DFT results

r²SCAN predicts that Hf6P2N (space group C2/m) has a shear modulus of 94 GPa and a Young's modulus of 237 GPa.